Calculated properties

Calculations on Fe₆La₃Si₂Ge (C2/m) with HSE06 (remark: doubtful) yield an E_f of -0.2 eV/atom.